Relaxed structures from a DFT study of Mn substituting for Mo at the coincidence interface of tetragonal MoSi2(110) with Ta-terminated WC-type TaN(0001)

They can include metastable forms and reference structures, such as a clean host or a free molecule. Learned potentials proposed many of the starting structures, and made any amorphous part.

A periodic cell (MnMo23N27Si48Ta36), relaxed in r2SCAN with the first 30 atoms held:
135
Lattice="9.0347 0 0 4.4959 7.8367 0 -0.1181 0.2051 24.6637" pbc="T T T"
Si 6.396 1.415 0.064
Si 6.456 6.654 0.063
N 3.025 5.264 20.648
N 9.002 5.301 20.585
N 1.533 2.676 20.651
N 4.552 2.669 20.668
N 7.564 2.652 20.658
N 6.036 5.262 20.691
N 4.522 7.891 20.704
N 7.547 7.896 20.689
N 10.575 7.888 20.663
Ta 10.449 4.485 22.004
Ta 9.118 1.787 22.111
Ta 3.07 1.867 22.112
Ta 4.491 4.326 22.139
Ta 7.537 4.374 22.051
Ta 9.072 7.039 22.062
Ta 12.073 6.965 22.113
Ta 6.097 1.79 22.206
Ta 6.049 6.993 22.217
Si 8.618 5.545 24.273
Si 1.763 1.58 24.407
Si 4.114 2.877 24.397
Si 8.509 3.006 24.384
Si 4.082 5.661 24.409
Si 10.723 6.897 24.375
Mo 4.014 0.326 24.519
Mo 8.524 0.362 24.508
Mo 10.94 4.186 24.495
Mo 6.291 4.3 24.497
Si 9.831 3.404 2.03
Si 0.767 0.791 2.078
Si 5.265 0.771 2.142
Mo 3.037 2.085 2.095
Mo 7.561 2.113 2.095
Si 5.292 3.412 2.076
Si 3.029 4.699 2.054
Si 7.55 4.707 2.067
Mo 5.272 6.013 2.108
Mo 9.811 6.004 2.069
Si 7.563 7.331 2.145
Si 12.056 7.323 2.083
Si 4.141 2.742 4.348
Si 8.69 5.364 4.338
Si 10.917 6.656 4.341
Mo 4.17 0.133 4.37
Mo 8.684 0.14 4.362
Si 1.916 1.456 4.354
Si 6.442 1.454 4.363
Si 8.678 2.746 4.361
Mo 6.418 4.057 4.359
Mo 10.934 4.058 4.352
Si 4.159 5.368 4.366
Si 6.39 6.661 4.367
Si 5.277 0.789 6.633
Mo 3.027 2.091 6.633
Mo 7.556 2.085 6.632
Si 5.293 3.406 6.611
Si 9.823 3.406 6.623
Si 3.012 4.696 6.62
Si 7.528 4.7 6.608
Mo 5.276 6.027 6.636
Mo 9.801 6.024 6.609
Si 7.544 7.337 6.63
Si 12.086 7.341 6.64
Si 0.762 0.783 6.653
Mn 8.693 0.13 8.838
Si 8.689 5.378 8.822
Si 10.899 6.654 8.816
Mo 4.164 0.158 8.899
Si 1.893 1.448 8.944
Si 6.448 1.427 8.883
Si 8.677 2.704 8.887
Si 4.157 2.759 8.909
Mo 6.412 4.048 8.863
Mo 10.928 4.065 8.872
Si 4.16 5.39 8.884
Si 6.38 6.699 8.893
Si 12.078 7.333 10.819
Si 7.559 4.777 10.9
Mo 7.567 2.029 11.093
Mo 3.02 2.244 11.117
Mo 5.308 6.019 11.098
Mo 9.785 6 11.087
Si 5.401 3.393 11.206
Si 9.73 3.419 11.219
Si 3.001 4.821 11.229
Si 0.802 0.717 11.277
Si 5.291 0.694 11.261
Si 7.553 7.4 11.37
Ta 7.536 4.43 13.405
Ta 12.083 7.071 13.388
Ta 6.017 1.844 13.506
Ta 9.087 1.851 13.524
Ta 4.448 4.409 13.479
Ta 10.644 4.404 13.507
Ta 3.047 1.646 13.608
Ta 5.998 7.021 13.581
Ta 9.089 7.027 13.559
N 7.552 2.661 14.922
N 3.039 5.29 14.949
N 6.028 5.279 14.935
N 9.064 5.281 14.934
N 1.548 2.661 14.972
N 4.526 2.668 14.97
N 7.537 7.834 15.036
N 4.524 7.909 14.964
N 10.564 7.914 14.954
Ta 7.548 4.404 16.345
Ta 3.039 1.787 16.407
Ta 6.049 1.799 16.376
Ta 9.064 1.798 16.379
Ta 4.538 4.405 16.367
Ta 10.561 4.407 16.359
Ta 6.034 7.011 16.407
Ta 9.051 7.012 16.389
Ta 12.061 7.027 16.354
N 1.529 2.664 17.811
N 4.55 2.665 17.823
N 7.55 2.664 17.803
N 3.033 5.284 17.795
N 6.038 5.275 17.811
N 9.046 5.273 17.788
N 4.525 7.887 17.818
N 7.533 7.886 17.833
N 10.561 7.895 17.808
Ta 9.066 1.792 19.246
Ta 7.54 4.407 19.217
Ta 10.553 4.41 19.212
Ta 9.042 7.024 19.231
Ta 12.062 7.016 19.242
Ta 3.038 1.793 19.26
Ta 6.058 1.792 19.26
Ta 4.536 4.408 19.251
Ta 6.033 7.018 19.279

A slab (MnMo23N27Si48Ta36, net moment 5.6 μB), relaxed in r2SCAN with the first 30 atoms held:
135
Lattice="9.0347 0 0 4.4959 7.8367 0 0 0 35.28" pbc="T T F"
N 6.079 0.051 13.647
N 7.564 2.652 13.641
N 10.568 2.676 13.634
N 3.025 5.264 13.631
N 9.002 5.301 13.569
N 3.051 0.059 13.673
N 9.061 0.054 13.688
N 4.552 2.669 13.652
N 6.036 5.262 13.674
Ta 7.537 4.374 15.035
Ta 10.449 4.485 14.988
Ta 9.072 7.039 15.046
Ta 9.118 1.787 15.095
Ta 3.07 1.867 15.096
Ta 4.491 4.326 15.123
Ta 12.073 6.965 15.097
Ta 6.097 1.79 15.19
Ta 6.049 6.993 15.201
Si 8.618 5.545 17.257
Si 1.763 1.58 17.391
Si 4.114 2.877 17.381
Si 8.509 3.006 17.367
Si 4.082 5.661 17.393
Si 10.723 6.897 17.359
Mo 4.014 0.326 17.503
Mo 8.524 0.362 17.492
Mo 10.94 4.186 17.479
Mo 6.291 4.3 17.481
Si 6.278 1.62 17.712
Si 6.337 6.859 17.71
Ta 3.038 1.795 6.507
Ta 6.049 1.796 6.507
Ta 9.061 1.794 6.506
Ta 4.537 4.408 6.507
Ta 7.546 4.408 6.503
Ta 10.56 4.407 6.5
Ta 6.034 7.02 6.509
Ta 9.046 7.021 6.503
Ta 12.059 7.02 6.506
N 0.031 0.053 7.975
N 3.039 0.054 7.974
N 6.055 0.055 7.971
N 1.529 2.664 7.97
N 4.541 2.666 7.975
N 7.552 2.664 7.971
N 3.03 5.279 7.97
N 6.037 5.28 7.973
N 9.05 5.279 7.965
Ta 10.559 4.407 9.349
Ta 3.037 1.795 9.363
Ta 6.049 1.794 9.364
Ta 9.06 1.793 9.361
Ta 4.536 4.407 9.363
Ta 7.545 4.407 9.353
Ta 6.033 7.02 9.369
Ta 9.045 7.021 9.354
Ta 12.058 7.02 9.361
N 0.035 0.051 10.81
N 3.035 0.054 10.807
N 6.056 0.059 10.803
N 1.53 2.661 10.796
N 4.545 2.662 10.811
N 7.548 2.659 10.801
N 3.031 5.279 10.796
N 6.034 5.284 10.806
N 9.046 5.28 10.782
Ta 3.037 1.793 12.238
Ta 6.056 1.791 12.248
Ta 9.066 1.792 12.231
Ta 4.535 4.407 12.24
Ta 7.538 4.409 12.208
Ta 10.551 4.409 12.199
Ta 9.04 7.026 12.212
Ta 12.061 7.015 12.232
Ta 6.034 7.02 12.259
Si 0.652 0.994 19.721
Mo 2.923 2.288 19.728
Mo 7.447 2.315 19.734
Si 5.177 3.614 19.722
Si 9.713 3.608 19.679
Si 2.913 4.903 19.702
Si 7.436 4.912 19.715
Mo 5.154 6.217 19.748
Mo 9.693 6.206 19.701
Si 11.935 7.523 19.727
Si 5.151 0.974 19.791
Si 7.445 7.532 19.792
Mo 4.058 0.331 22.003
Mo 8.568 0.341 21.991
Si 1.802 1.657 21.985
Si 6.327 1.656 22.009
Si 4.032 2.947 21.986
Si 8.562 2.95 22.006
Mo 6.306 4.259 21.989
Mo 10.818 4.261 21.982
Si 4.044 5.567 22.012
Si 8.575 5.564 21.993
Si 6.278 6.86 22.012
Si 10.8 6.855 21.988
Mo 2.921 2.297 24.236
Si 0.653 0.985 24.258
Si 5.176 0.988 24.269
Mo 7.439 2.299 24.254
Si 5.188 3.611 24.258
Si 9.703 3.608 24.261
Si 2.902 4.903 24.262
Si 7.421 4.904 24.264
Mo 5.166 6.215 24.256
Mo 9.685 6.216 24.261
Si 7.429 7.526 24.27
Si 11.95 7.527 24.264
Mo 4.048 0.35 26.508
Mo 8.582 0.344 26.508
Si 1.805 1.651 26.501
Si 4.034 2.943 26.501
Mo 10.827 4.245 26.506
Mo 6.292 4.25 26.509
Si 8.571 5.57 26.547
Si 10.8 6.861 26.547
Si 6.328 1.65 26.555
Si 8.548 2.946 26.554
Si 4.052 5.575 26.554
Si 6.282 6.856 26.556
Mn 2.919 2.296 28.629
Mo 7.438 2.297 28.698
Mo 5.168 6.215 28.698
Mo 9.685 6.215 28.672
Si 0.663 0.99 28.757
Si 5.151 0.951 28.804
Si 5.176 3.603 28.759
Si 9.726 3.643 28.803
Si 2.862 4.901 28.803
Si 7.399 4.891 28.805
Si 7.474 7.53 28.804
Si 11.973 7.54 28.805

A slab (MnMo23N27Si48Ta36, net moment 2.7 μB), relaxed in r2SCAN with the first 30 atoms held:
135
Lattice="9.0347 0 0 4.4959 7.8367 0 0 0 35.28" pbc="T T F"
N 6.079 0.051 13.647
N 7.564 2.652 13.641
N 10.568 2.676 13.634
N 3.025 5.264 13.631
N 9.002 5.301 13.569
N 3.051 0.059 13.673
N 9.061 0.054 13.688
N 4.552 2.669 13.652
N 6.036 5.262 13.674
Ta 7.537 4.374 15.035
Ta 10.449 4.485 14.988
Ta 9.072 7.039 15.046
Ta 9.118 1.787 15.095
Ta 3.07 1.867 15.096
Ta 4.491 4.326 15.123
Ta 12.073 6.965 15.097
Ta 6.097 1.79 15.19
Ta 6.049 6.993 15.201
Si 8.618 5.545 17.257
Si 1.763 1.58 17.391
Si 4.114 2.877 17.381
Si 8.509 3.006 17.367
Si 4.082 5.661 17.393
Si 10.723 6.897 17.359
Mo 4.014 0.326 17.503
Mo 8.524 0.362 17.492
Mo 10.94 4.186 17.479
Mo 6.291 4.3 17.481
Si 6.278 1.62 17.712
Si 6.337 6.859 17.71
Ta 3.038 1.795 6.507
Ta 6.049 1.796 6.507
Ta 9.061 1.794 6.506
Ta 4.537 4.408 6.507
Ta 7.546 4.408 6.503
Ta 10.56 4.407 6.5
Ta 6.034 7.02 6.509
Ta 9.046 7.021 6.503
Ta 12.059 7.02 6.506
N 0.031 0.053 7.975
N 3.039 0.054 7.974
N 6.055 0.055 7.971
N 1.529 2.664 7.97
N 4.541 2.666 7.975
N 7.552 2.664 7.971
N 3.03 5.279 7.97
N 6.037 5.28 7.973
N 9.05 5.279 7.965
Ta 10.559 4.407 9.349
Ta 3.037 1.795 9.363
Ta 6.049 1.794 9.364
Ta 9.06 1.793 9.361
Ta 4.536 4.407 9.363
Ta 7.545 4.407 9.353
Ta 6.033 7.02 9.369
Ta 9.045 7.021 9.354
Ta 12.058 7.02 9.361
N 0.035 0.051 10.81
N 3.035 0.054 10.807
N 6.056 0.059 10.803
N 1.53 2.661 10.796
N 4.545 2.662 10.811
N 7.548 2.659 10.801
N 3.031 5.279 10.796
N 6.034 5.284 10.806
N 9.047 5.28 10.782
Ta 3.037 1.793 12.238
Ta 6.056 1.791 12.247
Ta 9.066 1.792 12.231
Ta 4.535 4.407 12.24
Ta 7.538 4.409 12.208
Ta 10.551 4.409 12.199
Ta 9.04 7.026 12.212
Ta 12.061 7.015 12.232
Ta 6.034 7.02 12.259
Si 0.651 0.995 19.724
Mo 2.922 2.288 19.731
Mo 7.446 2.317 19.733
Si 5.176 3.615 19.722
Si 9.713 3.608 19.677
Si 2.914 4.904 19.7
Si 7.435 4.913 19.715
Mo 5.154 6.217 19.747
Mo 9.693 6.208 19.707
Si 11.937 7.525 19.73
Si 5.151 0.976 19.788
Si 7.445 7.533 19.79
Mo 4.056 0.336 22.003
Mo 8.568 0.343 21.993
Si 1.798 1.657 21.993
Si 6.327 1.657 22.005
Si 4.031 2.949 21.987
Si 8.564 2.951 22.001
Mo 6.305 4.261 21.992
Mo 10.82 4.261 21.982
Si 4.042 5.57 22.007
Si 8.575 5.567 21.988
Si 6.277 6.865 22.008
Si 10.803 6.86 21.991
Mo 2.914 2.296 24.248
Mo 9.691 6.222 24.25
Si 0.641 0.981 24.292
Si 5.176 0.991 24.26
Mo 7.444 2.293 24.253
Si 5.185 3.613 24.262
Si 9.702 3.613 24.252
Si 2.902 4.906 24.253
Si 7.421 4.907 24.261
Mo 5.161 6.227 24.255
Si 7.429 7.528 24.262
Si 11.963 7.539 24.291
Mn 8.572 0.341 26.434
Mo 4.055 0.341 26.492
Si 6.354 1.636 26.523
Si 1.802 1.653 26.516
Si 4.04 2.949 26.541
Si 8.555 2.911 26.522
Mo 6.303 4.26 26.49
Mo 10.82 4.259 26.491
Si 4.051 5.608 26.522
Si 8.566 5.57 26.541
Si 6.252 6.883 26.524
Si 10.804 6.866 26.516
Mo 7.464 2.255 28.637
Mo 5.141 6.264 28.637
Si 0.633 0.976 28.661
Mo 2.905 2.292 28.663
Mo 9.7 6.227 28.663
Si 11.973 7.543 28.66
Si 5.151 0.982 28.787
Si 5.222 3.633 28.788
Si 9.72 3.627 28.785
Si 2.886 4.892 28.786
Si 7.385 4.886 28.789
Si 7.455 7.537 28.787

A slab (MnMo23N27Si48Ta36, net moment 3.5 μB), relaxed in r2SCAN with the first 30 atoms held:
135
Lattice="9.0347 0 0 4.4959 7.8367 0 0 0 35.28" pbc="T T F"
N 6.079 0.051 13.647
N 7.564 2.652 13.641
N 10.568 2.676 13.634
N 3.025 5.264 13.631
N 9.002 5.301 13.569
N 3.051 0.059 13.673
N 9.061 0.054 13.688
N 4.552 2.669 13.652
N 6.036 5.262 13.674
Ta 7.537 4.374 15.035
Ta 10.449 4.485 14.988
Ta 9.072 7.039 15.046
Ta 9.118 1.787 15.095
Ta 3.07 1.867 15.096
Ta 4.491 4.326 15.123
Ta 12.073 6.965 15.097
Ta 6.097 1.79 15.19
Ta 6.049 6.993 15.201
Si 8.618 5.545 17.257
Si 1.763 1.58 17.391
Si 4.114 2.877 17.381
Si 8.509 3.006 17.367
Si 4.082 5.661 17.393
Si 10.723 6.897 17.359
Mo 4.014 0.326 17.503
Mo 8.524 0.362 17.492
Mo 10.94 4.186 17.479
Mo 6.291 4.3 17.481
Si 6.278 1.62 17.712
Si 6.337 6.859 17.71
Mn 3.036 3.527 4.399
Ta 3.038 1.754 6.517
Ta 6.062 1.788 6.494
Ta 9.048 1.787 6.493
Ta 4.57 4.427 6.516
Ta 7.546 4.415 6.503
Ta 10.524 4.428 6.508
Ta 6.04 7.016 6.51
Ta 9.039 7.017 6.504
Ta 12.058 7.036 6.494
N 3.039 0.037 7.976
N 6.058 0.056 7.962
N 9.063 0.055 7.966
N 4.549 2.661 7.963
N 7.552 2.66 7.962
N 10.556 2.659 7.957
N 6.051 5.288 7.976
N 9.035 5.287 7.968
N 12.064 5.288 7.958
Ta 10.561 4.406 9.35
Ta 3.038 1.797 9.363
Ta 6.048 1.795 9.363
Ta 9.06 1.794 9.359
Ta 4.534 4.406 9.363
Ta 7.545 4.405 9.358
Ta 6.031 7.021 9.373
Ta 9.047 7.022 9.359
Ta 12.058 7.019 9.36
N 0.034 0.051 10.809
N 3.035 0.054 10.807
N 6.057 0.06 10.801
N 1.53 2.662 10.793
N 4.545 2.663 10.809
N 7.548 2.658 10.8
N 3.031 5.278 10.794
N 6.034 5.284 10.806
N 9.047 5.28 10.782
Ta 3.037 1.793 12.237
Ta 6.056 1.791 12.247
Ta 9.066 1.792 12.231
Ta 4.535 4.407 12.239
Ta 7.538 4.409 12.209
Ta 10.551 4.409 12.199
Ta 9.04 7.026 12.213
Ta 12.061 7.016 12.232
Ta 6.033 7.02 12.26
Si 0.653 0.995 19.722
Mo 2.922 2.288 19.726
Mo 7.447 2.315 19.732
Si 5.176 3.614 19.723
Si 9.713 3.608 19.68
Si 2.914 4.903 19.703
Si 7.435 4.912 19.717
Mo 5.153 6.217 19.746
Mo 9.692 6.206 19.695
Si 11.936 7.524 19.729
Si 5.151 0.975 19.791
Si 7.445 7.532 19.793
Mo 4.059 0.328 21.996
Mo 8.569 0.343 21.99
Si 1.804 1.658 21.993
Si 6.325 1.657 22.007
Si 4.029 2.945 21.994
Si 8.562 2.95 22.004
Mo 6.303 4.259 21.988
Mo 10.817 4.264 21.978
Si 4.044 5.567 22.01
Si 8.574 5.565 21.994
Si 6.278 6.862 22.01
Si 10.8 6.856 21.989
Mo 2.925 2.29 24.233
Mo 7.433 2.299 24.248
Mo 5.168 6.22 24.25
Si 0.664 0.994 24.279
Si 5.171 0.989 24.266
Si 5.175 3.605 24.279
Si 9.704 3.602 24.255
Si 2.908 4.898 24.256
Si 7.415 4.905 24.258
Mo 9.684 6.219 24.261
Si 7.431 7.531 24.267
Si 11.951 7.533 24.258
Mo 4.059 0.331 26.52
Mo 8.587 0.356 26.509
Si 6.297 1.648 26.532
Si 8.53 2.94 26.531
Mo 10.827 4.245 26.466
Mo 6.281 4.253 26.509
Si 8.58 5.546 26.541
Si 4.067 5.587 26.531
Si 10.817 6.841 26.541
Si 6.3 6.882 26.533
Si 1.837 1.672 26.596
Si 4.002 2.926 26.596
Mo 7.34 2.273 28.674
Si 9.725 3.502 28.706
Si 2.985 4.83 28.706
Mo 9.762 6.083 28.669
Mo 5.237 6.288 28.674
Si 5.199 0.81 28.793
Si 9.609 1.02 28.799
Si 5.196 3.697 28.799
Si 7.421 4.85 28.788
Si 7.572 7.417 28.794
Si 11.997 7.501 28.788
